DFT results

CH3CH(CH3)OH* → CH3CH(CH3)O* + H* on Ru(0001) precovered with 2.0 CH2CHCHCH2/nm² (supercell area of 1.02 nm²) was studied in harmonic transition-state theory on RPBE//rev-vdW-DF2 (remark: any barrier to entering the layer is left out; may be too fast, as any rise to the separated fragments isn't counted), where its base-10 logarithm of the reaction probability per incident gas molecule at 300 °C, if not blocked by the layer equals -11.1.